First-principles data

formula  symmetry  system  method  remark  result
orthorhombic InBiBa2S5  Cmc21, orthorhombic  neutral vacancy on the S sublattice (VS), 4a site (0, 0.5, 0.91), S-rich conditions  r²SCAN+rVV10  -  ΔE_f 2.41 eV
zincblende SiGe  -  F interstitial defect next to substitutional C on the Si site (F_i–C_Si), ordered alloy structure  HSE06 hybrid DFT  C_Si–F_i(+1) can rearrange into a lower defect; C_Si(0) can rearrange into a lower defect; F_i(+1) can rearrange into a lower defect; F_i can rearrange into a lower defect  pairing energy ((C_Si–F_i)[+] formed from C_Si[0] + F_i[+], > 0 is attractive) 0.34 eV
kermesite (Sb2OS2)  P-1  interstitial H  DD-RSH-CAM  -  ε(+/0) − E_v 2.16 eV; E_c − ε(+/0) 0.01 eV
monoclinic BaSi7N10(10-1) slab  Pc, monoclinic  half a plane of Si termination above N, from the bulk band edges  r2SCAN meta-GGA  -  valence band maximum below the vacuum level 6.54 eV
cubic GaVMn2(111) slab  Fm-3m, cubic  V termination above Mn  r2SCAN meta-GGA  -  electron work function 3.80 eV
orthorhombic Pd3Rb2Se4  Fddd, orthorhombic  Rb on the Pd site (RbPd), 8a (0.12, 0.12, 0.12)  HSE06 hybrid DFT  -  ε(0/-) − E_v 0.59 eV; E_c − ε(0/-) 1.03 eV
HgCd2O3  R-3m  (10-11) surface, ending in half a plane of O over Cd  r2SCAN meta-GGA  -  direction-averaged surface stress (tensile positive) 0.2 N/m
orthorhombic CrLaSe3(101) slab  Pnma, orthorhombic  Se termination above La, from the bulk band edges  HSE06 hybrid DFT  -  electron affinity χ 4.66 eV
tetragonal Ag2La2O2TeSe  P4mm, tetragonal  substitutional Mg on the La site (MgLa), 1b (0.5 0.5 0.6), allowed μ_i giving the lowest defect E_form  r²SCAN with HSE06 band edges  -  E_form (E_F at midgap) 0.86 eV
eta-Sn4Au  Ccce, orthorhombic  dilute Ca impurity  r2SCAN meta-GGA  it replaces Sn  solution energy at the solubility limit 0.41 eV; solute relaxation volume 4.3 Å³ per solute atom
rutile TiO2  P42/mnm  Cu on Ti's site  r²SCAN with HSE06 band edges  further charges may be stable  no. of unpaired electrons for defect charge -1 2; no. of unpaired electrons for defect charge -2 1; no. of unpaired electrons for defect charge -3 0.00
cubic IrPS  P213, cubic  substitutional Br on the S site (BrS)  r²SCAN with HSE06 band edges  further charges may be stable  no. of unpaired electrons for defect charge +1 0.00; no. of unpaired electrons for defect charge 0 1
cubic In3S4(100) slab  Fd-3m, cubic  half a plane of In termination above 2 S  r2SCAN meta-GGA  -  electron work function 4.33 eV
tetragonal spinel LiZnNbO4  P4322  (001) surface, ending in half a plane of Zn over O, from the bulk band edges  HSE06 hybrid DFT  -  electron affinity χ 3.44 eV
C15 Fe2Lu(111) slab  Fd-3m, cubic  half a plane of Fe termination above Lu  r2SCAN meta-GGA  -  surface formation energy 1.77 J/m²
rhombohedral PbMgAcI  R-3m, rhombohedral  -  HSE06 hybrid DFT  -  calculated single-layer band gap 1.08 eV
monoclinic Ta2Mg3O8(001) slab  C2/c, monoclinic  half a plane of Mg termination above 2 O, from the bulk band edges  HSE06 hybrid DFT  -  electron affinity χ 2.13 eV
M-type lutetium tantalate  C2/c, monoclinic  self-localized hole  r2SCAN meta-GGA  -  self-trapping energy E_ST 0.37 eV; trap level above the valence band edge 1.35 eV; lattice distortion energy 0.98 eV; hopping barrier 0.14 eV
ScNb0.75Ta0.25O4  P2/c, monoclinic  random-alloy phase  HSE06 hybrid DFT  -  band gap to the lowest conduction band at (0.5, 0, 0) on the Brillouin zone boundary 5.57 eV
CaInAlS4  Cmcm  (110) surface, ending in InAl over S, from the bulk band edges  HSE06 hybrid DFT  -  valence band maximum below the vacuum level 6.88 eV
rhombohedral CaGeF6(01-12) slab  R-3, rhombohedral  F termination above 2 F, from the bulk band edges  r2SCAN meta-GGA  -  valence band maximum below the vacuum level 10.39 eV
corundum-type Nb2Mg4O9(0001) slab  -  Mg termination above 3 O, from the bulk band edges  r2SCAN meta-GGA  -  valence band maximum below the vacuum level 5.76 eV
tetragonal Cd5TeS4(1110) slab  I-4m2, tetragonal  Cd5TeS4 termination above Cd5TeS4, from the bulk band edges  r²SCAN+rVV10  -  electron affinity χ 4.78 eV
rhombohedral Dy3NdK4Te8  R-3m, rhombohedral  -  r²SCAN+rVV10  -  V/N 35.3 Å³/atom